Computed values

r²SCAN gives ordered CdSe₀.₅S₀.₅ [No. 115] a CdS–CdSe mixing energy (F4̄3m endmembers as reference) of 5.623 meV per atom.